Simulation summary

With HSE06, we obtain for CmPt2 [Fd-3m, #227] (+1% [111] uniaxial strain) a magnetic moment per atom of 2.37 μB/atom.

With HISS, we obtain for Ge2H12B2N2 [P2_1/c, #14] a calculated band gap of 5.58 eV.

Calculations on CuCd5 [Cmmm, #65] with r²SCAN yield a density of 8.833 g cm⁻³, a ⟨dNN⟩ of 2.949 Å, a unit-cell edge length a of 4.290 Å, a b-axis length of 12.69 Å, a cell parameter along the c axis of 4.319 Å and a min. NN distance for Cu of 2.950 Å.

Calculations on Mo5TiGe2 [P-4m2, #115] (P = 12 GPa) with TPSS yield a calculated band gap of 0.00 eV.